Compound	Space group	System	Functional	Remark	Result
MgCdZnSe₃	No. 8	-	r2SCAN	-	softest optical mode frequency at q = 0 (negative if unstable) 52.35 cm⁻¹; average lattice thermal conductivity at 300 K 6.727 W m⁻¹ K⁻¹; average κL at 300 K (isotopically pure) 6.947 W m⁻¹ K⁻¹
ZrTi₂Ni₃Si₃	No. 156	+3% biaxial strain parallel to (0001)	r2SCAN	-	lattice parameter a 4.093 Å; length of lattice vector c 9.604 Å; mass density 5.331 g/cm3; mean nearest-neighbour (NN) spacing 2.387 Å; distance from zirconium to the closest atom in its first coordination shell 2.510 Å; distance from zirconium to the furthest atom in its first coordination sphere 2.514 Å
MgLaSn	No. 139	-	AM05	doubtful: the average over energy may be far from the value at the Fermi level itself, and can even change the other way	density of states N(E) averaged over approximately EF ± 0.2 eV 0.523 states/eV per atom
VW	No. 227	-	SCAN	-	density of states N(E) averaged over approximately EF ± 0.2 eV 0.874 states/eV per atom; average Fermi velocity 5.278 10⁵ m/s; structural energy difference relative to the Cmmm form -14.46 meV per atom
LiY4Zn2Al	R-3m	-	PBEsol	-	electron-phonon resistivity at 300 K 94.9 μΩ cm
Zn₂BC₂	No. 139	-	PET-OMat-S (machine-learned potential)	without LO-TO splitting	highest optical phonon frequency at Γ 1475 cm⁻¹
MgBePb₂As₄	No. 82	-	BEEF-vdW	-	formation enthalpy -0.06 eV atom⁻¹
ordered Li₂S₀.₅Se₀.₅	No. 123	-	PBEsol	-	bulk modulus B 38 GPa